Formula  Case  Theory  Remark  Specific surface energy (mean of both faces) [J/m²]  Energy difference E − Em (m: bulk monoclinic P21/c phase) [meV per cation]  abs(E_vac(top face) − E_vac(bottom face)) [eV]
a free-standing (-101) film of 8 cation layers cut from monoclinic (P21/c) ZrO2  1×2 cell, bare  r2SCAN on r2SCAN+rVV10 geometries  not checked against measurements  1.5  404.3  0.00